formula & case & theory & remark & result \\
\hline
Si substituting for Mo at the coincidence interface of tetragonal MoSi$_{2}$(110) with Ru(0001) & one antisite atom per 1.24 nm², matched at 7:19 surface cells, rotated by 4.2°, Ru strained by 1.6% and 1.3% & DFT (PBEsol) & not checked against measurements; an idealized interface, with no sites tried inside the Ru; a lower structure may exist; a lower, rearranged form isn't counted & solute segregation energy to the energetically preferred site from a substitutional site in bulk MoSi$_{2}$ (negative if bound) -3.35 eV \\
Al substituting for Mo at the coincidence interface of tetragonal MoSi$_{2}$(110) with Ti(0001) & substituting on the most compressed Mo site, one solute atom per 0.71 nm², matched at 4:9 surface cells, rotated by 0.1°, Ti strained by 2.8% and 2.5% & r2SCAN meta-GGA & not checked against measurements; an idealized interface, with no sites tried inside the Ti & E$_{seg}$ vs. substitutional solute in bulk MoSi$_{2}$ (E$_{seg}$ < 0: segregation favored) -0.57 eV \\
Sb on the Si site at the coincidence interface between the (110) face of tetragonal MoSi$_{2}$ and two graphene layers & substituting on the most open Si site, one solute atom per 0.71 nm², matched at 4:13 surface cells, rotated by 13.9°, graphene strained by 2.1% and 1.8% & r²SCAN+rVV10 & not checked against measurements; an idealized interface, with no sites tried inside the graphene & E$_{seg}$ vs. substitutional solute in bulk MoSi$_{2}$ (E$_{seg}$ < 0: segregation favored) -1.65 eV \\
Mn substituting for Si at the (211) twin boundary in C11b MoSi2 & one solute atom per 0.85 nm² & RPBE & not checked against measurements & solute segregation energy to the energetically preferred site from a substitutional site in bulk MoSi$_{2}$ (negative if bound) -1.34 eV \\
C substituting for Si at the coincidence interface of tetragonal MoSi2(110) with O-terminated α-quartz SiO2(0001) & substituting for Si 1.6 Å from the interface plane, one solute atom per 1.59 nm², matched at 9:7 surface cells, rotated by 19°, SiO2 strained by 4.4% and 4% & r2SCAN meta-GGA & not checked against measurements; an idealized interface, with no sites tried inside the SiO2; the partner has distorted; the solute relaxes over 1 Å off that site & E$_{seg}$ vs. substitutional solute in bulk MoSi$_{2}$ (E$_{seg}$ < 0: segregation favored) -1.21 eV \\